formula & system & method & remark & result \\
\hline
adsorbate-free Ta(110) surface & ordered monolayer of the thiol C6HF5S (R-SH → RS* + ½ H2, R = pentafluorophenyl) & r²SCAN+rVV10 on rev-vdW-DF2 geometries & not checked against measurements; a small difference, which magnifies errors; at one density or more, a packing with broken molecules is lower, so the layer may not last; at one density or more, a ring has leant over, and binds through its carbons & ΔE$_{rxn}$ per additional molecule for a coverage change from 3.26 to 3.72 nm⁻² (exothermic if negative) 0.2 eV \\
bare tetragonal SrTiO3(001), SrO-ended & ordered monolayer of the carboxylic acid C11H5F17O2 (R-COOH → RCOO* + H*, R = 1H,1H,2H,2H-perfluorodecyl, H* on a surface anion) & rev-vdW-DF2 & not checked against measurements; a small difference, which magnifies errors & ΔE$_{rxn}$ per additional molecule for a coverage change from 1.65 to 2.20 nm⁻² (exothermic if negative) -2.4 eV; ΔE$_{rxn}$ per additional molecule for a coverage change from 2.20 to 3.30 nm⁻² (exothermic if negative) -2.4 eV \\
bare θ-TaN(0001), ending in Ta & ordered monolayer of the thiol C8H18S (R-SH → RS* + ½ H2, R = octyl) & BEEF-vdW on rev-vdW-DF2 geometries & not checked against measurements; the uncoated surface has a lower, rebuilt form; a small difference, which magnifies errors & ΔE$_{rxn}$ per additional molecule for a coverage change from 3.84 to 4.48 nm⁻² (exothermic if negative) -2.9 eV; ΔE$_{rxn}$ per additional molecule for a coverage change from 4.48 to 5.38 nm⁻² (exothermic if negative) -1.1 eV \\
unpassivated (001) face of β-Mo$_2$N & ordered monolayer of the thiol C18H38S (R-SH → RS* + ½ H2, R = octadecyl) & optB88-vdW on rev-vdW-DF2 geometries & not checked against measurements; r2SCAN+rVV10's magnetism here may be an artefact; the uncoated surface has a lower, rebuilt form; a small difference, which magnifies errors & ΔE$_{rxn}$ per additional molecule for a coverage change from 3.69 to 5.54 nm⁻² (exothermic if negative) -3.8 eV \\
unmodified RuAl (110) surface & ordered monolayer of the thiol C11H24OS (R-SH → RS* + ½ H2, R = 11-hydroxyundecyl) & optB88-vdW on rev-vdW-DF2 geometries & not checked against measurements; r2SCAN+rVV10's magnetism here may be an artefact; a small difference, which magnifies errors & ΔE$_{rxn}$ per additional molecule for a coverage change from 3.19 to 3.99 nm⁻² (exothermic if negative) -3.8 eV; ΔE$_{rxn}$ per additional molecule for a coverage change from 3.99 to 5.32 nm⁻² (exothermic if negative) -3.1 eV \\
bare Ti(0001) & ordered monolayer of the amine C10H6F17N (R-NH2 → RNH2*, R = 1H,1H,2H,2H-perfluorodecyl) & BEEF-vdW on rev-vdW-DF2 geometries & not checked against measurements; r2SCAN+rVV10's magnetism here may be an artefact; a small difference, which magnifies errors; at one density or more, without spin, though the layer may be magnetic & ΔE$_{rxn}$ per additional molecule for a coverage change from 2.25 to 2.69 nm⁻² (exothermic if negative) -1.8 eV; ΔE$_{rxn}$ per additional molecule for a coverage change from 2.69 to 3.37 nm⁻² (exothermic if negative) -2.2 eV \\
H-terminated (111) face of diamond, one H on every top C atom & ordered monolayer of the alkyne C10H18 (C-H* + R-C≡CH → C-CH=CHR*, R = octyl) & BEEF-vdW on rev-vdW-DF2 geometries & not checked against measurements; a small difference, which magnifies errors & ΔE$_{rxn}$ per additional molecule for a coverage change from 3.65 to 4.56 nm⁻² (exothermic if negative) -1.4 eV; ΔE$_{rxn}$ per additional molecule for a coverage change from 4.56 to 5.21 nm⁻² (exothermic if negative) -0.9 eV \\
clean wz-ZnO(10$\bar{1}$0) surface & ordered monolayer of the carboxylic acid C13H26O2 (R-COOH → RCOO* + H*, R = dodecyl, H* on a surface anion) & BEEF-vdW on rev-vdW-DF2 geometries & not checked against measurements; a small difference, which magnifies errors & ΔE$_{rxn}$ per additional molecule for a coverage change from 2.98 to 3.98 nm⁻² (exothermic if negative) -1.9 eV; ΔE$_{rxn}$ per additional molecule for a coverage change from 3.98 to 4.47 nm⁻² (exothermic if negative) -1.7 eV \\
adsorbate-free Au(111) surface & ordered monolayer of the carboxylic acid C13H10O2 (R-COOH → RCOO* + ½ H2, R = biphenyl-4-yl) & r²SCAN+rVV10 on rev-vdW-DF2 geometries & not checked against measurements; without the herringbone reconstruction; a small difference, which magnifies errors & ΔE$_{rxn}$ per additional molecule for a coverage change from 3.43 to 3.92 nm⁻² (exothermic if negative) -0.3 eV; ΔE$_{rxn}$ per additional molecule for a coverage change from 3.92 to 4.58 nm⁻² (exothermic if negative) -1.4 eV \\
adsorbate-free Rh(111) surface & ordered monolayer of the thiol C6H6S (R-SH → RS* + ½ H2, R = phenyl) & r²SCAN+rVV10 on rev-vdW-DF2 geometries & not checked against measurements; a small difference, which magnifies errors; at one density or more, a ring has leant over, and binds through its carbons & ΔE$_{rxn}$ per additional molecule for a coverage change from 3.22 to 4.02 nm⁻² (exothermic if negative) -1.7 eV; ΔE$_{rxn}$ per additional molecule for a coverage change from 4.02 to 4.60 nm⁻² (exothermic if negative) -1.5 eV \\
clean rutile SnO$_2$(110) slab & ordered monolayer of the carboxylic acid C13H10O2 (R-COOH → RCOO* + H*, R = biphenyl-4-yl, H* on a surface anion) & rev-vdW-DF2 & not checked against measurements; sensitive to the slab's thickness; a small difference, which magnifies errors; at one density or more, not every molecule is bonded to the surface; at one density or more, protons moved, so the layer isn't quite the equation's product & ΔE$_{rxn}$ per additional molecule for a coverage change from 3.11 to 4.66 nm⁻² (exothermic if negative) -2.0 eV \\
bare GaN(10-10) & ordered monolayer of the carboxylic acid C12H22O2 (R-COOH → RCOO* + H*, R = undec-10-enyl, H* on a surface anion) & optB88-vdW on rev-vdW-DF2 geometries & not checked against measurements; a small difference, which magnifies errors & ΔE$_{rxn}$ per additional molecule for a coverage change from 2.43 to 3.04 nm⁻² (exothermic if negative) -5.0 eV; ΔE$_{rxn}$ per additional molecule for a coverage change from 3.04 to 4.06 nm⁻² (exothermic if negative) -3.4 eV \\
bare Al(111) & ordered monolayer of the sulfonic acid C12H26O3S (R-SO3H → RSO3* + ½ H2, R = dodecyl) & r²SCAN+rVV10 on rev-vdW-DF2 geometries & not checked against measurements; a thicker slab binds a little more weakly; a small difference, which magnifies errors & ΔE$_{rxn}$ per additional molecule for a coverage change from 3.63 to 4.15 nm⁻² (exothermic if negative) -3.0 eV; ΔE$_{rxn}$ per additional molecule for a coverage change from 4.15 to 4.84 nm⁻² (exothermic if negative) -2.5 eV \\
bare hexagonal La$_2$O$_3$(0001) & ordered monolayer of the alcohol C8H18O (R-OH → RO* + H*, R = octyl, H* on a surface anion) & r²SCAN+rVV10 on rev-vdW-DF2 geometries & not checked against measurements; a small difference, which magnifies errors; at one density or more, includes a rearrangement of the surface & ΔE$_{rxn}$ per additional molecule for a coverage change from 2.99 to 3.74 nm⁻² (exothermic if negative) -2.5 eV; ΔE$_{rxn}$ per additional molecule for a coverage change from 3.74 to 4.99 nm⁻² (exothermic if negative) -1.5 eV \\
clean rutile GeO$_2$(110) slab & ordered monolayer of the amine C4H11N (R-NH2 → RNH2*, R = butyl) & optB88-vdW on rev-vdW-DF2 geometries & not checked against measurements; sensitive to the slab's thickness; a small difference, which magnifies errors; at one density or more, not every molecule is bonded to the surface & ΔE$_{rxn}$ per additional molecule for a coverage change from 3.74 to 4.20 nm⁻² (exothermic if negative) -0.8 eV \\
bare (001)-oriented monoclinic ZrO$_2$ surface & ordered monolayer of the carboxylic acid C5H10O2 (R-COOH → RCOO* + H*, R = butyl, H* on a surface anion) & rev-vdW-DF2 & not checked against measurements; the surface may rebuild to a lower form; a small difference, which magnifies errors; at one density or more, includes a rearrangement of the surface & ΔE$_{rxn}$ per additional molecule for a coverage change from 2.48 to 3.73 nm⁻² (exothermic if negative) -2.0 eV \\